First-principles data

Li₃SrCrN₃ in No. 148 by r2SCAN -> splitting between the top valence band and the next same-spin band 0.06 eV
SrPuO₃ (strontium plutonate) in No. 74 by r2SCAN -> splitting between the top valence band and the next same-spin band 0.17 eV